First-principles data

gaseous Si(vinyl)F2 (name: difluoro(vinyl)silicon) was studied in G0W0@ωB97X-D3(BJ)//ωB97X-D3(BJ) (remark: not checked against measurements), where its ionization energy of occupied level 7, counted from the highest, degenerate levels grouped equals 15.7 eV, its ionization energy of occupied level 8, counted from the highest, degenerate levels grouped equals 16.2 eV, its ionization energy of occupied level 9, counted from the highest, degenerate levels grouped equals 16.7 eV, its ionization energy of occupied level 10, counted from the highest, degenerate levels grouped equals 17.2 eV, its ionization energy of occupied level 11, counted from the highest, degenerate levels grouped equals 17.5 eV and its ionization energy of occupied level 12, counted from the highest, degenerate levels grouped equals 19.0 eV.

gaseous InMe(SiMe3) (name: methyl(trimethylsilyl)indium) was studied in G0W0@ωB97X-D3(BJ)//ωB97X-D3(BJ) (remark: not checked against measurements), where its ionization energy of occupied level 7, counted from the highest, degenerate levels grouped equals 13.5 eV, its ionization energy of occupied level 8, counted from the highest, degenerate levels grouped equals 13.8 eV, its ionization energy of occupied level 9, counted from the highest, degenerate levels grouped equals 14.3 eV, its ionization energy of occupied level 10, counted from the highest, degenerate levels grouped equals 14.6 eV, its ionization energy of occupied level 11, counted from the highest, degenerate levels grouped equals 15.5 eV and its ionization energy of occupied level 12, counted from the highest, degenerate levels grouped equals 21.2 eV.

gaseous MoO2(OEt) (name: ethoxodioxomolybdenum) was studied in G0W0@ωB97X-D3(BJ)//ωB97X-D3(BJ) (remark: not checked against measurements), where its ionization energy of occupied level 7, counted from the highest, degenerate levels grouped equals 13.4 eV, its ionization energy of occupied level 8, counted from the highest, degenerate levels grouped equals 14.1 eV, its ionization energy of occupied level 9, counted from the highest, degenerate levels grouped equals 14.1 eV, its ionization energy of occupied level 10, counted from the highest, degenerate levels grouped equals 14.2 eV, its ionization energy of occupied level 11, counted from the highest, degenerate levels grouped equals 15.7 eV and its ionization energy of occupied level 12, counted from the highest, degenerate levels grouped equals 16.9 eV.

Within G0W0@ωB97X-D3(BJ)//ωB97X-D3(BJ), gaseous Mo(EtCp) (name: (ethylcyclopentadienyl)molybdenum) (remark: not checked against measurements) is found to have an ionization energy of occupied level 7, counted from the highest, degenerate levels grouped of 9.2 eV, an ionization energy of occupied level 8, counted from the highest, degenerate levels grouped of 9.5 eV, an ionization energy of occupied level 9, counted from the highest, degenerate levels grouped of 12.1 eV, an ionization energy of occupied level 10, counted from the highest, degenerate levels grouped of 12.4 eV, an ionization energy of occupied level 11, counted from the highest, degenerate levels grouped of 12.9 eV and an ionization energy of occupied level 12, counted from the highest, degenerate levels grouped of 13.1 eV.

Within G0W0@ωB97X-D3(BJ)//ωB97X-D3(BJ), gaseous Al(nPr)Cl (name: chloro(propyl)aluminium) (remark: not checked against measurements) is found to have an ionization energy of occupied level 7, counted from the highest, degenerate levels grouped of 13.2 eV, an ionization energy of occupied level 8, counted from the highest, degenerate levels grouped of 13.8 eV, an ionization energy of occupied level 9, counted from the highest, degenerate levels grouped of 14.1 eV, an ionization energy of occupied level 10, counted from the highest, degenerate levels grouped of 14.2 eV, an ionization energy of occupied level 11, counted from the highest, degenerate levels grouped of 15.5 eV and an ionization energy of occupied level 12, counted from the highest, degenerate levels grouped of 16.0 eV.

Within G0W0@ωB97X-D3(BJ)//ωB97X-D3(BJ), gaseous AsH2I (name: iodoarsine) (remark: not checked against measurements) is found to have an ionization energy of occupied level 7, counted from the highest, degenerate levels grouped of 22.1 eV.

gaseous Ge(SiCl3)Cl3 (name: trichloro(trichlorosilyl)germane) was studied in G0W0@ωB97X-D3(BJ)//ωB97X-D3(BJ), where its ionization energy of occupied level 7, counted from the highest, degenerate levels grouped equals 14.4 eV, its ionization energy of occupied level 8, counted from the highest, degenerate levels grouped equals 14.8 eV, its ionization energy of occupied level 9, counted from the highest, degenerate levels grouped equals 15.4 eV, its ionization energy of occupied level 10, counted from the highest, degenerate levels grouped equals 17.6 eV and its ionization energy of occupied level 11, counted from the highest, degenerate levels grouped equals 19.1 eV.

Within G0W0@ωB97X-D3(BJ)//ωB97X-D3(BJ), gaseous WCp(CO)2(NO) (name: dicarbonyl(cyclopentadienyl)(nitrosyl)tungsten) (remark: not checked against measurements) is found to have an ionization energy of occupied level 7, counted from the highest, degenerate levels grouped of 14.4 eV, an ionization energy of occupied level 8, counted from the highest, degenerate levels grouped of 14.5 eV, an ionization energy of occupied level 9, counted from the highest, degenerate levels grouped of 14.9 eV, an ionization energy of occupied level 10, counted from the highest, degenerate levels grouped of 15.2 eV, an ionization energy of occupied level 11, counted from the highest, degenerate levels grouped of 15.4 eV and an ionization energy of occupied level 12, counted from the highest, degenerate levels grouped of 16.2 eV.

Within G0W0@ωB97X-D3(BJ)//ωB97X-D3(BJ), gaseous TaF5 (name: tantalum pentafluoride) (remark: not checked against measurements) is found to have an ionization energy of occupied level 7, counted from the highest, degenerate levels grouped of 37.0 eV and an ionization energy of occupied level 8, counted from the highest, degenerate levels grouped of 37.7 eV.

Within G0W0@ωB97X-D3(BJ)//ωB97X-D3(BJ), gaseous IrOBr4 (name: tetrabromooxoiridium) (remark: not checked against measurements) is found to have an ionization energy of occupied level 7, counted from the highest, degenerate levels grouped of 10.9 eV, an ionization energy of occupied level 8, counted from the highest, degenerate levels grouped of 11.7 eV, an ionization energy of occupied level 9, counted from the highest, degenerate levels grouped of 12.5 eV, an ionization energy of occupied level 10, counted from the highest, degenerate levels grouped of 13.0 eV, an ionization energy of occupied level 11, counted from the highest, degenerate levels grouped of 13.1 eV and an ionization energy of occupied level 12, counted from the highest, degenerate levels grouped of 13.2 eV.

Within G0W0@ωB97X-D3(BJ)//ωB97X-D3(BJ), gaseous CMe (name: methylcarbon) (remark: not checked against measurements) is found to have an ionization energy of occupied level 7, counted from the highest, degenerate levels grouped of 18.8 eV and an ionization energy of occupied level 8, counted from the highest, degenerate levels grouped of 25.3 eV.

gaseous Pt(NH2)(acac) (name: (acetylacetonato)(amido)platinum) was studied in G0W0@ωB97X-D3(BJ)//ωB97X-D3(BJ) (remark: not checked against measurements), where its ionization energy of occupied level 7, counted from the highest, degenerate levels grouped equals 11.4 eV, its ionization energy of occupied level 8, counted from the highest, degenerate levels grouped equals 12.8 eV, its ionization energy of occupied level 9, counted from the highest, degenerate levels grouped equals 13.4 eV, its ionization energy of occupied level 10, counted from the highest, degenerate levels grouped equals 13.9 eV, its ionization energy of occupied level 11, counted from the highest, degenerate levels grouped equals 14.3 eV and its ionization energy of occupied level 12, counted from the highest, degenerate levels grouped equals 14.5 eV.